Computed values

crystal & symmetry & system & theory & remark & result \\
\hline
Ge6Si5C3 & Cm & - & DFT-PBEsol & - & calculated energy gap 0.00 eV \\
VCo6Ge (vanadium cobalt germanide) & P4/mmm & -1.5% (001) biaxial strain & PET-OMat-S (machine-learned potential) & - & strain-induced change in total energy 3.292 meV per atom; average in-plane stress (tensile positive) -3.241 GPa \\
Pt3Te2 (platinum telluride) & R32 & - & PET-OMat-S (machine-learned potential) & - & bulk elastic modulus 109 GPa \\
Fe-Sn compound Fe5Sn & P-3m1 & -4.5% (0001) biaxial strain & PBEsol+SOC & - & electronic DOS in a window of about ±0.2 eV centered on the Fermi energy 0.746 states/eV per atom; largest on-site spin moment 2.344 μ_B; largest single-atom μ_orb (magnitude) 0.057 μ_B \\
ordered Mg0.25Cd0.5Hg0.25S0.25Te0.75 & Pm & - & PET-OMat-S (machine-learned potential) & - & softest optical mode frequency at q = 0 (negative if unstable) 15.74 cm-1 \\
CuPt-ordered GaP0.5As0.5 & - & 1 GPa & DFT-PBEsol & - & softest optical mode frequency at q = 0 (negative if unstable) 66.10 cm-1 \\
SrMnO3 (strontium manganese oxide) & R-3c & - & DFT-HSE06 & not the ground state & E_f -2.24 eV per atom \\
CoPd5Si3 (cobalt palladium silicide) & I-4m2 & - & vdW-DF-cx & - & electronic DOS in a window of about ±0.2 eV centered on the Fermi energy 0.385 states/eV per atom \\
Co5Al6 & Immm & - & DFT-HSE06 & - & V/N 12.0 Å³ per atom \\
TiPtNi2Ge2 (titanium platinum nickel germanide) & P4mm & - & DFT-PBEsol & - & electronic DOS in a window of about ±0.2 eV centered on the Fermi energy 1.074 states/eV per atom; G_Hill 35.74 GPa; Hill-averaged Young's modulus 100.6 GPa; elastic constant C11 218.8 GPa; elastic constant C12 145.6 GPa; elastic constant C13 161.8 GPa \\
ordered BaZnGe0.5Sn0.5 & P-6m2 & uniaxial strain ∥ [0001]: -3% & DFT-HSE06 & - & electronic DOS in a window of about ±0.2 eV centered on the Fermi energy 0.116 states/eV per atom \\
Ru-Co-Pt-Cu compound Ru2CoPt4Cu & P4/mmm & -1.5% (001) biaxial strain & DFT-PBEsol & - & unit-cell edge length a 3.732 angstrom; c 7.765 angstrom; density 16.97 g cm⁻³; average distance from each atom to its closest neighbor 2.639 angstrom; minimum distance from Co to its nearest neighbors 2.639 angstrom; longest Co bond length in the first coordination shell 2.677 angstrom \\